Calculated properties

According to HSE06, a sheet of WS2 has a calculated widest band gap in the vicinity of the Fermi level of 2.572 eV and a calculated E_LUMO − E_HOMO of 2.572 eV.